Calculated properties

β-Si3N4(0001) with 6.0 OH and 6.0 NH per nm², reaction N-H* + butanal → N-(butanal·H)*, 1.50 nm² cell
functional: rev-vdW-DF2//r2SCAN+rVV10
remark: r2SCAN+rVV10 missed its lab check on barriers; a lower path may exist; the slab has a lower form
activation barrier (from the adsorbed state): 2.22 eV
transition-state energy (relative to the separated reactants): 1.53 eV